Computed values

Formula & Symmetry & Case & Functional & Computed smallest valence-to-conduction band gap at the same k-point [eV] \\
\hline
NaLiIr2O4 & P2/m & - & PBEsol+U & 1.352 \\
MoWS$_{3}$Te & P3m1 & under biaxial strain of -3% in the (0001) plane & LAK & 1.138 \\